1. RuBi4I2 (#87): r²SCAN+rVV10 net magnetic moment 0.00 μB/atom
2. As (arsenic) (#10): DFT (r2SCAN) formation energy 0.01 eV/atom; vs lab value: As (yellow): formation enthalpy 3.53 kcal/mol (298 K, relative to gray As)
3. Tl2CuBeCl6 (#11): r²SCAN+rVV10 formation energy -1.25 eV/atom
4. BeCN2 (#35): DFT (r2SCAN) net magnetic moment 0.00 μB/atom
5. Ba3Y2Fe3O12 (#146): r²SCAN+U (remark: the magnetic order is undecided) largest atomic moment 3.92 μB, magnetisation 0.00 T, size of the spin polarisation at Fermi level 0.0 %, lead of parallel spins over the best other order -6 meV per magnetic atom
6. Li3Mg2IrO6 (C2/m): DFT (r2SCAN) net magnetic moment 0.00 μB/atom
7. HfZrNiP (#11): DFT (r2SCAN) volume 16.4 Å³/atom
8. Sr2MgReO6 (I4/m): DFT (r2SCAN) net magnetic moment 0.10 μB/atom